Simulation summary

YAlGaN3 (space group P3m1); LDA; ρ 6.040 g/cm³; mean nearest-neighbour distance 2.145 Å; length of lattice vector a 3.109 Å; unit-cell parameter c 7.477 Å; average of the 6 shortest interatomic distances from the Al site 2.110 Å
4H-carborundum; GGA-PBEsol; ρ 3.204 g/cm³; mean nearest-neighbour distance 1.888 Å; length of lattice vector a 3.083 Å; unit-cell parameter c 10.09 Å; shortest interatomic distance involving Si 1.887 Å; vs measured: density 3.21 g/cm³ (mixed 4H and 6H, ceramic, sintered with 1.5 wt% C added, about 0.6 wt% O in powder), a = 3.073, c = 10.115 Å (4H)
In$_{3}$GaAs$_{2}$Bi$_{2}$ (space group P-4m2, no. 115); GGA-PBE; ρ 6.158 g/cm³; mean nearest-neighbour distance 2.740 Å; length of lattice vector a 4.538 Å; unit-cell parameter c 12.86 Å; average of the 4 shortest interatomic distances from the Bi site 2.849 Å
palladium monosilicide (space group Pmmn, no. 59); GGA-PBEsol; ρ 7.997 g/cm³; mean nearest-neighbour distance 2.462 Å; length of lattice vector a 3.317 Å; unit-cell edge length b 3.366 Å; unit-cell parameter c 5.004 Å; average of the 10 shortest interatomic distances from the Pd site 2.664 Å; vs measured: PdSi (MnP type, Pnma): density 7.76 g/cm³
P2-NaCoO2 (space group P63/mmc); GGA-PBEsol; ρ 5.072 g/cm³; mean nearest-neighbour distance 2.025 Å; length of lattice vector a 2.886 Å; unit-cell parameter c 10.34 Å; shortest interatomic distance involving Co 1.924 Å
HfNb2MoN4 (space group P2/m); GGA-PBEsol; ρ 10.07 g/cm³; mean nearest-neighbour distance 2.204 Å; length of lattice vector a 5.037 Å; unit-cell edge length b 2.925 Å; unit-cell parameter c 5.777 Å; lattice angle β of the conventional cell 90.08 deg
WAs (space group I41md); GGA-PBEsol; ρ 13.40 g/cm³; mean nearest-neighbour distance 2.545 Å; length of lattice vector a 3.345 Å; unit-cell parameter c 11.46 Å; average of the 6 shortest interatomic distances from the W site 2.547 Å
fcc hafnium metal; GGA-PBE; ρ 13.15 g/cm³; mean nearest-neighbour distance 3.171 Å; length of lattice vector a 4.484 Å; average of the 12 shortest interatomic distances from the Hf site 3.171 Å; vs measured: Hf (hexagonal, P63/mmc): density 13.31 g/cm³ (298 K)
FeCoAl$_{2}$ (space group Pmc2$_{1}$, no. 26); GGA-PBE; ρ 5.608 g/cm³; mean nearest-neighbour distance 2.473 Å; length of lattice vector a 4.094 Å; unit-cell edge length b 5.021 Å; unit-cell parameter c 4.861 Å; average of the 2 shortest interatomic distances from the Al site 2.484 Å
MgCdGe2O4 (space group Pm); r²SCAN; ρ 5.055 g/cm³; mean nearest-neighbour distance 1.918 Å; length of lattice vector a 4.886 Å; unit-cell edge length b 3.095 Å; unit-cell parameter c 7.582 Å; lattice angle β of the conventional cell 97.56 deg
cubic rubidium cadmium trichloride; GGA-PBE; ρ 3.453 g/cm³; mean nearest-neighbour distance 2.853 Å; length of lattice vector a 5.269 Å; average of the 12 shortest interatomic distances from the Rb site 3.726 Å
CaBGeP (space group P4/nmm, no. 129); GGA-PBEsol; ρ 3.615 g/cm³; mean nearest-neighbour distance 2.229 Å; length of lattice vector a 3.984 Å; unit-cell parameter c 8.942 Å; average distance from the P site to the atoms in its nearest-neighbour shell 1.889 Å
WO$_{2}$Se (space group P4/mmm, no. 123); GGA-PBE; ρ 6.657 g/cm³; mean nearest-neighbour distance 2.062 Å; length of lattice vector a 3.811 Å; unit-cell parameter c 5.064 Å; average of the 2 shortest interatomic distances from the Se site 2.532 Å
NaAu4Bi2 (space group R-3m); GGA-PBEsol; ρ 12.88 g/cm³; mean nearest-neighbour distance 2.915 Å; length of lattice vector a 4.751 Å; average distance from the Au site to the atoms in its nearest-neighbour shell 3.065 Å
CdFe$_{2}$SiO$_{6}$ (space group P-3m1, no. 164); GGA-PBEsol; ρ 5.469 g/cm³; mean nearest-neighbour distance 1.873 Å; length of lattice vector a 3.398 Å; unit-cell parameter c 10.57 Å; average of the 5 shortest interatomic distances from the Fe site 1.925 Å
HfMoN2 (space group P-6m2); r²SCAN; ρ 9.996 g/cm³; mean nearest-neighbour distance 2.088 Å; length of lattice vector a 3.616 Å; unit-cell parameter c 4.436 Å; average of the 5 shortest interatomic distances from the Hf site 2.140 Å